DFT results

| crystal | symmetry | method | result |
|---|---|---|---|
| YMgNiPd | F-43m | r2SCAN | Im ε_inter at ħω = 0.5 eV 84; Im ε_inter at ħω = 0.75 eV 25; Im ε_inter at ħω = 1 eV 14; Im ε_inter at ħω = 1.25 eV 11; Im ε_inter at ħω = 1.5 eV 10; Im ε_inter at ħω = 2 eV 8.7 |
| rhombohedral barium hexafluorogermanate (BaGeF6) | R-3, rhombohedral | r2SCAN | E_form -3.37 eV per atom |
| hexagonal TaRu3 | P63/mmc, hexagonal | r2SCAN | mean net atomic charge of Ta from Bader analysis 1.41 e; mean net atomic charge of Ru from Bader analysis -0.47 e |
| orthorhombic La2CuAsS5 | Cmc21, orthorhombic | r2SCAN | shear modulus 18.0 GPa; E-modulus 49.5 GPa; Poisson's ratio σ 0.38; theoretical density 4.79 g/cm³; bulk modulus 63.8 GPa; universal elastic anisotropy index 2.2 |
| monoclinic NiPt5Zn6 | P2/m, monoclinic | r2SCAN | spectral width of the indefinite-permittivity range 0.00 eV; absorptive part ε_2 of the interband dielectric function averaged from 800 to 2500 nm 16 |
| Rb2Mg3NbF12 | R-3m | r2SCAN | convex hull distance ΔE_hull 59 meV atom⁻¹; crystal binding energy relative to isolated atoms 4.81 eV per atom; theoretical density 3.36 g/cm³ |
| KLiIrBr6 | P-31c | r2SCAN+rVV10 | iridium 5d density of states at the Fermi energy per eV per iridium atom 1.65; bromine 4p density of states at the Fermi energy per eV per bromine atom 0.26 |
| monoclinic Rb2IrTe3O12 | C2/m, monoclinic | r2SCAN | electron effective mass 1.50 m₀ |
| rhombohedral Sr3Rh7Zn2 | R-3m, rhombohedral | r2SCAN | C11 188 GPa; C12 96.9 GPa; C13 84.4 GPa; C33 212 GPa; C44 44.3 GPa; C14 7.9 GPa |
| orthorhombic CuSbOSe | Aem2, orthorhombic | r2SCAN | theoretical density 6.48 g/cm³ |
| Sr2Rh2Cu | Immm | r2SCAN | volume per atom 22.2 A^3/atom |
| trigonal BaCeUS6 | P-31c, trigonal | r2SCAN+rVV10 | mean net atomic charge of Ba from Bader analysis 1.58 e; mean net atomic charge of Ce from Bader analysis 1.97 e; mean net atomic charge of U from Bader analysis 2.20 e; mean net atomic charge of S from Bader analysis -0.96 e |
| tetragonal LuOs2Si2 | I4/mmm, tetragonal | r2SCAN | lutetium 5d density of states at the Fermi energy per eV per lutetium atom 0.59; lutetium 4f density of states at the Fermi energy per eV per lutetium atom 0.003; osmium 5d density of states at the Fermi energy per eV per osmium atom 0.73; silicon 3p density of states at the Fermi energy per eV per silicon atom 0.14 |
| orthorhombic RbCeAuS3 | Cmcm, orthorhombic | r2SCAN+rVV10 | average Bader volume of Rb 26.8 Å^3; average Bader volume of Ce 18.2 Å^3; average Bader volume of Au 22.6 Å^3; average Bader volume of S 28.8 Å^3 |
| CsMnFeCl6 | P312 | r2SCAN+U+rVV10 | average Bader volume of Cs 38.6 Å^3; average Bader volume of Mn 11.2 Å^3; average Bader volume of Fe 9.2 Å^3; average Bader volume of Cl 31.0 Å^3 |
| orthorhombic ZrWAl | Imma, orthorhombic | r2SCAN | total DOS at the Fermi energy calculated with SOC 0.79 per eV per atom; binding energy per atom relative to free atoms (SOC included) 5.88 eV per atom |
| monoclinic Mg2Ag2Au3 | C2/m, monoclinic | r2SCAN | density of states at the Fermi level 0.24 per eV per atom |
| ScNi2P2 | I4/mmm | r2SCAN | real part of the dielectric function at 633 nm 2.6; imaginary part of the dielectric function at 633 nm 17 |
| EuAgSb | P63/mmc | r2SCAN+rVV10 | EFG tensor eigenvalue V_zz for Eu 0.76 ×10²¹ V/m²; EFG asymmetry parameter η at the Eu site 0.00; absolute value of eQV_zz/h at the europium nucleus 16.7 MHz; highest-frequency Eu NQR line 5.00 MHz; EFG tensor eigenvalue V_zz for Ag 13.8 ×10²¹ V/m²; EFG asymmetry parameter η at the Ag site 0.00 |
| Mg2SbN | R-3m | HSE06 | calculated E_g (with SOC) 0.00 eV |
| trigonal La2Pd6B | P-3m1, trigonal | r2SCAN | volume per atom 17.7 A^3/atom |
| cubic Ni4PdIn | F-43m, cubic | r2SCAN | Im ε_inter at ħω = 3 eV 11; Im ε_inter at ħω = 5 eV 7.2 |
| Mg2Pd3Sn | Cmmm | r2SCAN | E_form -0.66 eV per atom |
| tetragonal Ti4CrSb2 | I4/mcm, tetragonal | r2SCAN | shear modulus 55.3 GPa; E-modulus 134 GPa; Poisson's ratio σ 0.21; theoretical density 6.04 g/cm³; bulk modulus 77.2 GPa; universal elastic anisotropy index 0.13 |